Q: What does r2SCAN+U give for triclinic MgNiP2O7 (space group P1)?
A: The piezoelectric coefficient e33 along the direction of its maximum is 0.83 C m⁻², the maximum longitudinal piezoelectric strain coefficient is 9.2 pC/N, the maximum shear-mode piezoelectric charge coefficient is 18.4 pC/N, the hydrostatic piezoelectric coefficient dh is 1.8 pC/N and the maximum e31,f is 1.20 C m⁻².